Computed values

| Compound | Symmetry | Case | Method | Remark | Result |
|---|---|---|---|---|---|
| SiO2(01-12) slab | No. 152 | α-quartz structure, 16.0 Å slab, relaxed in the 1×1 cell, cut between atomic planes 0.23 Å apart, with O outermost on one side and Si on the other, on the side cut with O outermost, for the O atom 0.32 Å below the outermost atom | r2SCAN | a lower magnetic state may have been missed; may depend on the slab's thickness; the slab may have begun to change phase, so it may depend on the thickness; the clean faces are a reconstruction, which may need heat to form; the indices depend on the axes' setting, which may be turned 180° about c from the usual one | z − z_bulk (z along the outward surface normal) 0.16 Å; displacement parallel to the surface from the ideal bulk site 0.73 Å; Bader charge -1.62 e; shortest O-Si interatomic distance 1.614 Å |
| Rh | No. 225 | step running along the [1-10] direction on the (110) facet, stepped (3 3 -1) face without reconstruction, monolayer steps, 5.7 Å terrace width, 7-coordinate Rh atom counting bonds up to 3.20 Å | PBEsol | - | z − z_bulk (z along the outward normal of the vicinal surface) -0.14 Å; average relative bond-length change Δd/d_bulk -2.0 %; centre of gravity of the occupied d states referenced to the Fermi energy -2.35 eV |